Simulation summary

Ru2Al3 (I4/mmm, tetragonal), Os2Al3 prototype, fully relaxed shear in the (010)[100] slip system / r2SCAN (remark: past the first instability in r2SCAN) / Ru-Al bond length (most elongated bond of this type) under a shear strain of 35% 2.994 angstrom